First-principles data

| formula | symmetry | case | functional | remark | result |
|---|---|---|---|---|---|
| titanium manganese telluride TiMnTe4 | P-3m1 | - | LDA | without LO-TO splitting | top zone-centre optical mode 285 cm-1 |
| AgCuHgPbTe4 | I-4 | - | r²SCAN | - | calculated E_gap 0.00 eV |
| B3As2Sb | Imm2 | +1.2% biaxial strain in the (010) plane | r²SCANh | - | calculated direct gap Eg,dir 2.090 eV |
| magnesium nitride MgN6 | Fddd | - | r²SCAN | - | ΔEf 0.09 eV atom⁻¹ |
| Sr2Zn2GeSn | P-6m2 | - | GGA-PBEsol | doubtful | electron-phonon resistivity at 300 K 110.2 μΩ-cm |
| molybdenum niobium silicide Mo2NbSi2 | P4/mbm | - | r²SCAN+SOC | - | density of electronic states g(E) within roughly 0.2 eV on either side of the Fermi level 0.663 states/eV per atom |
| BaZrSiO5 | C2/c | - | r²SCAN | - | ε∞ (isotropic average) 3.557; long-wavelength index of refraction (isotropic average) 1.886 |
| PtCoO2 | R-3m | +0.75% shear strain between [0001] and [11-20] | r²SCAN | - | electron-phonon interaction constant lambda 0.065; electronic mean free path at room temperature 66.49 nm |